First-principles data

Cu2MgSiSe2S2 in Pmn2_1, orthorhombic, element: S; the Bethe-Salpeter equation for an X-ray absorption spectrum (on r2SCAN's bands); Bethe–Salpeter S 1s photoabsorption cross section at the lowest-energy peak 0.21 Mb
Y3CuSiS7 in P6_3, hexagonal; the Bethe-Salpeter equation for an X-ray absorption spectrum (on r2SCAN's bands) (remark: at one of S's 3 sites); Bethe–Salpeter S 1s photoabsorption cross section at the lowest-energy peak 0.22 Mb